DFT results

Compound & Space group & Method & Mean distance from I to its 3 nearest neighbours [Å] \\
\hline
ordered BiOI$_{0.5}$Br$_{0.5}$ & Pmn2$_{1}$ & r2SCAN & 3.291 \\